DFT results

* alpha-Al2O3, v_Al-C_Al associate, charge 0, spin 1, about C1 symmetry, nucleus: Al with 6 O at 1.84 to 1.98 Å, 1.87 Å from the atom with the most spin: DD-PBE0 on HSE06 geometries (remark: the ground state is unsure; the isotropic part lacks core polarization) isotropic ²⁷Al hyperfine coupling a -13.4 MHz, axial ²⁷Al hyperfine coupling b (A∥ = a + 2b) 0.60 MHz
* wurtzite AlN (space group P6_3mc), v_N, charge -2, spin 1/2, about Cs symmetry, nucleus: Al with 4 N at 1.87 to 1.91 Å, 3.35 Å from the atom with the most spin, mean of 2 alike: r²SCAN on HSE06 geometries (remark: the isotropic part lacks core polarization) isotropic ²⁷Al hyperfine coupling a 10.2 MHz, axial ²⁷Al hyperfine coupling b (A∥ = a + 2b) 0.74 MHz